DFT results

| compound | symmetry | system | theory | remark | result |
|---|---|---|---|---|---|
| tantalum disilicide | P6_222, no. 180 | free-standing [2-1-10] nanowire (d = 1.18 nm), 36-atom Ta12Si24 repeat unit | RPBE on rescaled r²SCAN geometries | this method missed its lab check on elements' work functions; partly reconstructed from the ideal cut | work function 4.25 eV |
| clean Ir(100) surface after uptake of 0.9 Br atoms/nm² | - | A = 1.18 nm² per surface cell | r²SCAN+rVV10 | this method missed its lab check on level shifts | work function 5.42 eV; change in work function from the unmodified surface -0.32 eV |
| ditantalum silicide | I4/mcm, no. 140 | free-standing [001] nanowire (d = 0.98 nm), 24-atom Ta16Si8 repeat unit | RPBE on rescaled r²SCAN geometries | this method missed its lab check on elements' work functions; partly reconstructed from the ideal cut | work function 3.75 eV |
| an adlayer of acac on Al/Ru-terminated RuAl(110) | - | 1.01 nm² cell, acac: acetylacetonate | rev-vdW-DF2 | - | work function (3.9 per nm²) 3.57 eV; mean Bader charge per adsorbate (3.9 per nm²) -1.30 e |
| IrSi | Pnma | free-standing 1.94 nm thick (100) film, 21 atomic layers, both faces Si-terminated and cut 1.00 Å above the next Ir layer | RPBE on rescaled r²SCAN geometries | this method missed its lab check on elements' work functions | work function 4.81 eV |
| adlayer of Cp on Al/Cu-terminated θ-CuAl2(101) | - | lateral cell area: 1.41 nm² | rev-vdW-DF2 | - | work function (0.7 per nm²) 4.35 eV; mean Bader charge per adsorbate (0.7 per nm²) -0.61 e; work function (1.4 per nm²) 4.21 eV; mean Bader charge per adsorbate (1.4 per nm²) -0.64 e; work function (2.1 per nm²) 4.10 eV; mean Bader charge per adsorbate (2.1 per nm²) -0.65 e |
| clean CoSi2(111) (Si-Co-Si trilayer at the surface) after uptake of 3.6 Br/nm² | - | A = 1.10 nm² per surface cell | RPBE//r²SCAN+rVV10 | - | work function 4.60 eV; change in work function from the unmodified surface -0.45 eV |
| osmium monosilicide | Pm-3m, no. 221 | suspended (110)-oriented film, 1.46 nm in thickness,, thickness of 7 atomic planes | PBEsol on rescaled r²SCAN geometries | this method missed its lab check on elements' work functions | work function 5.14 eV |
| titanium disilicide | Fddd, no. 70 | suspended (010)-oriented film, 0.62 nm in thickness,, a the smallest lattice constant and c the largest, thickness 9 atomic layers, Si outermost on each face with the cut 0.72 Å above the next Ti layer, ordered one-sided adsorption of 4.9 N atoms per square nanometer on top | DFT-r2SCAN | this method missed its lab check on elements' work functions; partly reconstructed from the ideal cut | work function (mean of the top and bottom faces) 5.11 eV |
| Ni | Fm-3m | free-standing 1.84 nm thick (110) film, 15 atomic layers | DFT-PBEsol | this method missed its lab check on elements' work functions | work function 4.63 eV |
| S-adsorbed NiSi(010) (7.1 atoms/nm² on the bare surface, Pnma setting with b shortest) | - | A = 1.13 nm² per surface cell | rev-vdW-DF2//r²SCAN+rVV10 | a rebuilt layer, which a real surface needn't reach; the starting surface has a lower form | work function 5.15 eV; change in work function from the unmodified surface 0.28 eV |
| initially bare Au(111), after adsorbing 3.4 Cl per nm² | - | 0.87 nm² cell | rev-vdW-DF2//r²SCAN+rVV10 | r2SCAN+rVV10 missed its lab check on level shifts | work function 5.88 eV; change in work function from the unmodified surface 0.43 eV |
| Mo3Al | Pm-3n, no. 223 | free-standing [100] nanowire (d = 0.56 nm), 8-atom Al2Mo6 repeat unit | PBEsol on rescaled r²SCAN geometries | this method missed its lab check on elements' work functions | work function 4.07 eV |
| zirconium(III) nitride | Fm-3m, no. 225 | suspended (111)-oriented film, 3.04 nm in thickness,, 23-atomic-layer slab with two Zr-terminated surfaces | RPBE on rescaled r²SCAN geometries | this method missed its lab check on elements' work functions | work function 4.14 eV |
| Al3Ir | P63/mmc | free-standing 0.56 nm diameter [10-10] nanowire, 12 atoms per repeat, as Al9Ir3 | DFT-r2SCAN | this method missed its lab check on elements' work functions; partly reconstructed from the ideal cut; counted from a Fermi level inside its gap | work function 4.21 eV |
| initially bare Mo(211), after adsorbing 16.5 N per nm² | - | 0.97 nm² cell | rev-vdW-DF2//r²SCAN+rVV10 | a rebuilt layer, which a real surface needn't reach; its electronic state is in doubt; r2SCAN+rVV10 missed its lab check on level shifts; r2SCAN+rVV10's magnetism here may be an artefact | work function 4.94 eV; change in work function from the unmodified surface 0.58 eV |